Calculated properties

the rubidium thallium magnesium bromide Rb3Tl3MgBr8 (R-3m) was studied in r2SCAN+rVV10, where its volume per atom equals 38.9 Å^3/atom. AgSnTeO6 (C2/c) was studied in DFT (r2SCAN), where its volume per atom equals 13.0 Å^3/atom. Within DFT (r2SCAN), Y5Ni2Pd (I4/mcm) is found to have a volume per atom of 23.3 Å^3/atom. Ca2Ge2Bi (P4/mbm) was studied in r2SCAN+rVV10, where its volume per atom equals 25.4 Å^3/atom. Within DFT (r2SCAN), Ca2Cu17 (R-3m) is found to have a volume per atom of 13.5 Å^3/atom. the barium platinum germanide BaPt5Ge3 (Cmcm) was studied in DFT (r2SCAN), where its volume per atom equals 18.9 Å^3/atom. Within r2SCAN+rVV10, magnesium bromide chloride (MgBrCl) (P21/m) is found to have a volume per atom of 24.6 Å^3/atom. Within DFT (r2SCAN), Y3RuAg intermetallic (C2/m) is found to have a volume per atom of 24.6 Å^3/atom.